Simulation summary

Formula; Space group; Functional; Magnetovolume expansion [%]; Magnetic deformation parameter (ΣM) [%]
Hf2Fe3Si; P6_3/mmc, no. 194; DFT-r2SCAN; 5.01; 2.07